Calculated properties

The (11-20) face of B₂NP (R3m, rhombohedral) (thickness t = 5.8 Å) was studied in LAK, where its electron affinity equals 4.1 eV.
TiMoN2 (P-6) was studied in DFT (PBEsol), where its lattice constant a equals 5.044 Å, its lattice constant c equals 5.618 Å, its density equals 6.916 g/cm³, its mean distance to the nearest neighbour equals 1.998 Å and its mean distance from Mo to its 6 nearest neighbours equals 2.102 Å.
Within PBE0@PBE, the (0001) face of corundum-type indium(III) oxide (thickness t = 7.4 Å) is found to have an electron affinity of 4.6 eV. Measurements on In2O3 (Ia-3) find an electron affinity of 4.5 eV.
The (11-20) face of HfNbC₂ (R-3m, rhombohedral) (thickness t = 6.4 Å) was studied in DFT (PBE), where its density of states within about 0.2 eV of the Fermi level equals 0.430 states/eV per atom.
A substitutional Bi impurity at the Sn site (Bi_Sn) in Si₄Ge₃Sn (R3m, rhombohedral) (1 out of 4) was studied in optB88-vdW (remark: doubtful: it includes the strain energy of another functional's geometry), where its substitution energy equals 1.0 eV.
Within DFT (PBEsol), the (001) face of dicalcium cuprate (Immm, orthorhombic) (thickness t = 18.1 Å) is found to have a mean distance to the nearest neighbour of 2.049 Å, a distance between the film's outermost nuclei of 15.91 Å and a shortest distance between two atoms of 1.890 Å.
The (010) face of orthorhombic distrontium silicide (thickness t = 5.2 Å) was studied in DFT (PBE), where its mean distance to the nearest neighbour equals 3.076 Å, its distance between the film's outermost nuclei equals 2.837 Å and its shortest distance between two atoms equals 3.076 Å.
Within r2SCAN meta-GGA, Ti₂TaPd₃SiGe₂ (Pm, monoclinic) is found to have a density of 9.216 g/cm³, a mean distance to the nearest neighbour of 2.517 Å, a lattice constant a of 6.498 Å, a lattice constant b of 3.774 Å, a lattice constant c of 6.504 Å and a β of the conventional cell of 119.7 °.